{"compound": "NbFeSb half-Heusler", "system": "(110) slab, 4.2 Å thick layer", "method": "GGA-PBE", "remark": "doubtful", "electron affinity χ [eV]": 4.15}
{"compound": "BiSbTe3", "space_group": "R3m, no. 160", "system": "2D form, 3-layer", "method": "PBE0@PBE", "remark": "doubtful", "electron affinity χ [eV]": 4.00}
{"compound": "PtS2", "space_group": "P-3m1", "system": "sheet, 4 layers", "method": "SCAN", "electron affinity χ [eV]": 4.86}
{"compound": "Al4Ga2Te3Se3", "system": "2D form", "method": "DFT-LDA", "remark": "doubtful", "electron affinity χ [eV]": 4.02}
{"compound": "ordered Ge0.5Si0.5O2", "space_group": "Cmmm, no. 65", "system": "(010) slab, 9.3 Å thick layer", "method": "PBE+D3", "electron affinity χ [eV]": 5.69}
{"compound": "Al2NP", "space_group": "R3m, no. 160", "system": "(11-20) slab, 8.6 Å thick layer", "method": "r2SCAN meta-GGA", "electron affinity χ [eV]": 4.15}
{"compound": "chalcopyrite CuGaS2", "system": "(110) slab, 7.6 Å thick layer", "method": "revPBE", "electron affinity χ [eV]": 3.85}
{"compound": "ordered Sb2Se1.5Te1.5", "space_group": "Pm, no. 6", "system": "2D form, 1 ML", "method": "PBEsol+D3", "remark": "doubtful", "electron affinity χ [eV]": 4.53}